With PBE+D3, we obtain for the CuPt-ordered In2PAs(11-20) surface (R3m) (8.5 Å film) (remark: doubtful: it includes the strain energy of another functional's geometry) a surface energy σ of 0.66 J m-2.

Calculations on the InGaAlSb3(010) surface (Imm2) (4.4 Å film) with GGA-PBEsol yield a conduction band minimum below the vacuum level of 4.06 eV.

With DFT-LDA, we obtain for a neutral Ge vacancy in cubic dicalcium germanide (48-atom cell, Ge-rich) (remark: doubtful: it includes the strain energy of another functional's geometry) a defect formation enthalpy ΔHf of 2.86 eV.

Calculations on the SnGe4(100) surface (C2/m) (6.1 Å film, hydrogen-capped) with GGA-PBE yield a theoretical direct gap Eg,dir of 1.091 eV.

With GGA-PBE, we obtain for substitutional P on the C site in hexagonal tungsten monocarbide (P-6m2) (under +0.5% of biaxial strain in the (0001) plane, 1 in 18) a lattice parameter a of 2.939 Å, a lattice constant c of 2.872 Å, a mean distance between the dopant and its 6 nearest neighbours of 2.318 Å and a relative change in mean atomic volume of 1.046 %.

With PET-OMat-S (machine-learned potential), we obtain for Ge2SiN4 (R3m) a ΔHf of -0.29 eV atom⁻¹.

With GGA-PBEsol, we obtain for the VMnP(100) surface (P4/nmm) (8.7 Å film) (remark: doubtful) a WF of 4.43 eV.

With PBE+D3(BJ), we obtain for an atomically thin sheet of BiSbTe3 (C2/m) (1 layer) an energy of cleavage of 0.46 J m-2.

Calculations on a neutral Te vacancy in a sheet of gallium monotelluride (36-atom cell) with WC (remark: doubtful) yield a valence band maximum below the vacuum level of 5.17 eV.

With r²SCAN, we obtain for substitutional Al on the Ge site (site 5 of 15) in SnGe15 (P3m1) (1 in 45) a lattice parameter a of 4.032 Å, a lattice constant c of 26.77 Å, a mean distance between the dopant and its 4 nearest neighbours of 2.474 Å and a relative change in mean atomic volume of -0.080 %.

With WC, we obtain for SnPb2Si (P3m1) a ΔHf of 0.38 eV atom⁻¹.

In the lab, Ag (Fm-3m) shows a work function of 4.26 eV (flagged relatively uncertain, photoemission). With PW91, we obtain for the 4H-metallic silver(0001) surface (4.7 Å film) a WF of 4.46 eV.

With GGA-PBEsol, we obtain for substitutional Mg on the In site (4-fold site) in Pt3In7 (Im-3m) (1 in 28) (remark: doubtful) a ΔE_sub of -0.40 eV.

Calculations on Ga substituting for Zn (site 5 of 5) in Mg3Zn5O8 (Pm) (20% Ga) with DFT-LDA yield a lattice parameter a of 5.575 Å, a lattice parameter b of 3.239 Å, a lattice constant c of 10.30 Å, a mean distance between the dopant and its 4 nearest neighbours of 1.904 Å and a relative change in mean atomic volume of 1.955 %.

Calculations on a (111)-oriented slab of nickel disilicide (about 9 Å thick, with Pt for the outermost Si) with r²SCAN yield a WF of 5.11 eV.

With LAK, we obtain for substitutional S on the N site (site 2 of 4) in Ge3Si3N8 (C2) (1 in 16) a theoretical widest gap in the density of states around EF of 2.931 eV and a theoretical energy gap between occupied and unoccupied states of 0.000 eV.

Calculations on the GaAlSe3(010) surface (Cc) (13.7 Å film) with HSE06@PBE yield a valence band maximum below the vacuum level of 6.58 eV.

Calculations on the (0001) surface of hexagonal-diamond Ge (P63/mmc) (9.9 Å film, hydrogen-capped) with GGA-PBEsol yield a surface energy referenced to the bulk and molecular H2 of 0.306 J m-2.

With PET-OMat-S (machine-learned potential), we obtain for a neutral Y-on-La antisite defect in LaYAl2O6 (R32) (40-atom cell, from the pure elements) a defect formation enthalpy ΔHf of 0.01 eV.

Calculations on the (100) surface of Ru2GeSi (P21) (9.5 Å film) with GGA-PBEsol yield a surface energy σ of 2.06 J m-2.

With r²SCAN+D3(BJ), we obtain for a neutral Ge-on-Si antisite defect in Ge2SiC (P-4m2) (32-atom cell, from the pure elements) (remark: doubtful: it includes the strain energy of another functional's geometry) a defect formation enthalpy ΔHf of 0.10 eV.

With GGA-PBEsol, we obtain for a neutral Nb vacancy in ZrNb2CN2 (I4/mmm) (30-atom cell, from the pure elements) a defect formation enthalpy ΔHf of 2.04 eV.

With RPBE, we obtain for a neutral Tl vacancy in ZnTlGaO4 (R3m) (28-atom cell) a total spin magnetic moment of the cell of 3 μB and a largest single-site spin moment (m_max) of 0.688 μB.

Calculations on Ba2ZnWO6 (Fm-3m) with GGA-PBEsol yield a theoretical bandgap energy of 3.04 eV.